- C21H14O2S (P21): r²SCAN+rVV10 field gradient Vzz (S) -22.1 ×10²¹ V/m², field gradient's asymmetry (S) 0.80, quadrupole coupling size (S) 37.1 MHz, highest NQR line (S) 20.5 MHz
- PaLaSr2O6 (P21/c): r²SCAN field gradient Vzz (Sr) -6.46 ×10²¹ V/m², field gradient's asymmetry (Sr) 0.58, quadrupole coupling size (Sr) 47.7 MHz, highest NQR line (Sr) 7.72 MHz, field gradient Vzz (La) 7.18 ×10²¹ V/m², field gradient's asymmetry (La) 0.46
- Ti2ScBiBa2O9 (Cmmm): r²SCAN field gradient Vzz (Ti) 2.54 ×10²¹ V/m², field gradient's asymmetry (Ti) 0.34, quadrupole coupling size (Ti) 15.1 MHz, highest NQR line (Ti) 3.21 MHz
- ZnScY2C (P4/mmm): r²SCAN field gradient Vzz (Y) -20.5 ×10²¹ V/m², field gradient's asymmetry (Y) 0.07, field gradient Vzz (Sc) -14.6 ×10²¹ V/m², field gradient's asymmetry (Sc) 0.00, quadrupole coupling size (Sc) 77.6 MHz, highest NQR line (Sc) 16.6 MHz
- (NH4)2CrF5·6H2O (P-3c1): r²SCAN+U+rVV10 field gradient Vzz (N) 0.111 ×10²¹ V/m², field gradient's asymmetry (N) 0.01, quadrupole coupling size (N) 0.055 MHz, highest NQR line (N) 0.041 MHz, field gradient Vzz (Cr) 0.58 ×10²¹ V/m², field gradient's asymmetry (Cr) 0.00
- FeCuKS2 (I-4m2): r²SCAN field gradient Vzz (K) -0.48 ×10²¹ V/m², field gradient's asymmetry (K) 0.26, quadrupole coupling size (K) 0.693 MHz, highest NQR line (K) 0.350 MHz, field gradient Vzz (Cu) 1.72 ×10²¹ V/m², field gradient's asymmetry (Cu) 0.04
- RbTlThBr6 (P-31c): r²SCAN+rVV10 field gradient Vzz (Rb) 1.85 ×10²¹ V/m², field gradient's asymmetry (Rb) 0.00, quadrupole coupling size (Rb) 5.96 MHz, highest NQR line (Rb) 2.98 MHz, field gradient Vzz (Tl) 6.17 ×10²¹ V/m², field gradient's asymmetry (Tl) 0.00
- ordered K2Sn0.5Ge0.5Se3 (P1): r²SCAN+rVV10 field gradient Vzz (Sn) -11.7 ×10²¹ V/m², field gradient's asymmetry (Sn) 0.99, field gradient Vzz (Ge) -7.66 ×10²¹ V/m², field gradient's asymmetry (Ge) 0.96, quadrupole coupling size (Ge) 36.3 MHz, highest NQR line (Ge) 5.58 MHz